## LuNiSi3 (Cmmm)
r²SCAN results
longitudinal acoustic velocity (vL): 6.17 km/s
vT: 3.71 km/s
Debye characteristic temperature: 487 K

## rocksalt NbC (Fm3̄m)
vdW-DF2 results
longitudinal acoustic velocity (vL): 8.22 km/s
vT: 4.91 km/s
Debye characteristic temperature: 706 K
observed: Debye temperature 740 K (NaCl type, from elastic constants)

## W (Im-3m)
BEEF-vdW results
longitudinal acoustic velocity (vL): 5.19 km/s
vT: 2.85 km/s
Debye characteristic temperature: 374 K
observed: longitudinal speed of sound 5174 m/s (bcc, 298 K), transverse speed of sound 2.89 km/s (ultrasonic), Debye temperature 310 K (3-layer polytype, calorimetric, Debye curve fitted where Cm = half of 3R)

## CoSb₃ skutterudite
optB86b-vdW results
longitudinal acoustic velocity (vL): 4.72 km/s
vT: 2.81 km/s
Debye characteristic temperature: 323 K
observed: longitudinal speed of sound 4623 m/s (skutterudite, 298 K), transverse speed of sound 2.83 km/s (skutterudite, 298 K, 99% dense), Debye temperature 307 K (skutterudite, 298 K, from elastic constants, 99.5% dense)